Calculated properties

Crystal; Symmetry; Method; Thermal pressure slope ∂P_th/∂T along a at 300 K [MPa/K]; Compressive thermal stress along b per unit temperature rise in a fixed cell at 300 K [MPa/K]; Thermal pressure coefficient along the c axis at 300 K [MPa/K]
cinnabar (HgS); P3221; r2SCAN+rVV10; 1.2; 1.2; 1.6
chalcopyrite BeSnP2; -; DFT (r2SCAN); 1.2; 1.2; 1.3
CrVO4-III; -; r2SCAN+U; 1.7; 1.2; 1.5
Ta5B6; Cmmm, #65; DFT (r2SCAN); 4.2; 4.9; 4.7